Calculated properties

DD-r2SCAN run on alpha-alumina in R3̄c, rhombohedral, P-for-Al substitution, total magnetic moment 0 μB for q = +2 and 1 μB for q = +1 (remark: one charge is never the lowest (negative U)) finished: generalized coordinate change ΔQ, charge states +2/+1 = 3.46 amu^½ Å, peak atomic displacement for the +2/+1 charge-state pair = 0.38 Å
DD-r2SCAN run on β-Si3N4 in P63/m, P on Si's site, net spin 1 μB at charge -2 and 0 μB at charge -3 (remark: it has rearranged away from the named sites; one charge is never the lowest (negative U)) finished: generalized coordinate change ΔQ, charge states -2/-3 = 2.16 amu^½ Å, peak atomic displacement for the -2/-3 charge-state pair = 0.27 Å
HISS run on wurtzite GaN in P63mc, Si on Ga's site next to a vacancy of N, net spin 1 μB at charge +3 and 0 μB at charge +2, in a metastable form at charge +2 (remark: one charge is never the lowest (negative U); the pair isn't bound at some charges) finished: generalized coordinate change ΔQ, charge states +3/+2 = 3.72 amu^½ Å, peak atomic displacement for the +3/+2 charge-state pair = 0.24 Å
HISS run on α-quartz silica, Au at an interstitial site, total magnetic moment 1 μB for q = +2 and 0 μB for q = +1 finished: generalized coordinate change ΔQ, charge states +2/+1 = 3.26 amu^½ Å, peak atomic displacement for the +2/+1 charge-state pair = 0.31 Å
r²SCAN run on 4H-silicon carbide, Cl-for-C substitution, at the h site of C, total magnetic moment 1 μ_B for q = 0 and 0 μ_B for q = -1 finished: generalized coordinate change ΔQ, charge states 0/-1 = 1.01 amu^½ Å, peak atomic displacement for the 0/-1 charge-state pair = 0.13 Å
DD-r2SCAN run on monoclinic zirconia, Ru-for-Zr substitution, total spin moment of 1 μB in the -3 charge state and 0 μB in the -4 charge state, with a metastable structure in the -3 charge state (remark: one charge is never the lowest (negative U)) finished: generalized coordinate change ΔQ, charge states -3/-4 = 7.85 amu^½ Å, peak atomic displacement for the -3/-4 charge-state pair = 0.96 Å
HSE06 run on N vacancy near the pseudomorphic Al₀.₂₅Ga₀.₇₅N/GaN(0001) interface, 0.9 Å into the GaN from interface 2 (N-face (0001̄) GaN against Al₀.₂₅Ga₀.₇₅N), site bonded to 1 Al + 3 Ga (remark: one site in one model; this method missed its lab check; includes rebonding) finished: offset ΔQ of the potential energy minima in the configuration coordinate diagram, +3/+1 = 7.4 amu^½ Å
DD-r2SCAN run on w-aluminum nitride, Ru-for-Al substitution, total magnetic moment 2 μB for q = -1 and 3 μB for q = -2 (remark: the spin is unsure) finished: generalized coordinate change ΔQ, charge states -1/-2 = 4.84 amu^½ Å, peak atomic displacement for the -1/-2 charge-state pair = 0.46 Å